Computed values

In the lab, unstrained Si (open-framework Si24, Cmcm) shows a band gap of 1.3 eV (quasidirect). According to SCAN+rVV10, open-framework silicon (Si24) (+1% biaxial strain in the (010) plane, other dimensions held) has a calculated bandgap energy of 0.70 eV.

According to HSE06, Al1 Rb1 Te2 in C2/c (on the lattice of CsAlTe2) has a calculated bandgap energy of 2.57 eV.